Within r2SCAN, Ca3LaNi8 in R3m is found to have a volume per atom of 15 Å3/atom.

Within r2SCAN, Co2Mg9Y6 in Pnnm is found to have a volume per atom of 25 Å3/atom.

Cl8CsPb2Ti in P-1 was studied in r2SCAN+U+rVV10, where its volume per atom equals 29 Å3/atom.

CrPO4·H2O in C2/c was studied in r2SCAN+U, where its volume per atom equals 9 Å3/atom.

Co4Pt5 in I4/mmm was studied in r2SCAN, where its volume per atom equals 14 Å3/atom.

Within r2SCAN+U, NaPb2PuBr8 in P-1 is found to have a volume per atom of 36 Å3/atom.

Within r2SCAN+rVV10, CoHS2 in P2_1/m is found to have a volume per atom of 14 Å3/atom.

Within r2SCAN, EuHNiP in P4/nmm is found to have a volume per atom of 15 Å3/atom.

Ba2MgPt2Sn3 in Cm was studied in r2SCAN, where its volume per atom equals 27 Å3/atom.

Within r2SCAN+rVV10, AgI5Rb4 in I4 is found to have a volume per atom of 44 Å3/atom.

Within r2SCAN+rVV10, C20H16Br2Fe2 in P2_1/c is found to have a volume per atom of 10 Å3/atom.

Within r2SCAN, NaO6VW in Cm is found to have a volume per atom of 13 Å3/atom.